Formula; Symmetry; Functional; Remark; Highest Γ-point phonon frequency [cm-1]
InGaPBi; P3m1; PET-OMAD-S (machine-learned potential); without LO-TO splitting; 312